Calculated properties

formula, space group, case, method, result
Yb2HfO4, "Pbam, orthorhombic", -, r²SCAN, bulk modulus 145 GPa
K2CuV2O7, "P-42_1m, tetragonal", temperature: 300, Boltzmann equation in r2SCAN+rVV10, "mean width of the phonons, as a share of their frequency, at 300 K by the Boltzmann equation in r2SCAN 14.95 %"